CHGNet 0.3.0 (machine-learned potential) predicts that Mg<sub>2</sub>Si [Fm-3m] (uniaxial [110] strain of -1.5%) has an E<sub>strain</sub> of 0.292 meV atom⁻¹ and a longitudinal stress in uniaxial tension (+) or compression (−) of -0.275 GPa.
rigid-ion Morse (force field) gives ZnMgO<sub>2</sub> [P3m1] (uniaxial [0001] strain of +4.5%) an E<sub>strain</sub> of 6.699 meV atom⁻¹ and a longitudinal stress in uniaxial tension (+) or compression (−) of 4.583 GPa.